HSE06 (partly with r²SCAN force constants) + T-matrix and Boltzmann transport gives a palladium-on-silicon substitution in 4H-silicon carbide (hexagonal Si position in the 4H lattice, charge q = -1, 3 unpaired e⁻, free-carrier scattering omitted, directional avg.) (remark: the same calculation in r2SCAN missed its lab check on dopants that give free carriers; the defect's scattering is probably a little low; leaves out scattering by the defect's spin or reorientation; from a small supercell, whose images affect the defect strongly) a kL (300 K, defect conc. 1e17 cm⁻³) of 464 W/m·K, a phononic thermal conductivity at 300 K with 1 × 10¹⁸ defects per cubic centimeter of 429 W/m·K, a kL (300 K, defect conc. 1e19 cm⁻³) of 334 W/m·K and a 300 K lattice thermal conductivity at a defect density of 1E20 cm-3 of 170 W/m·K.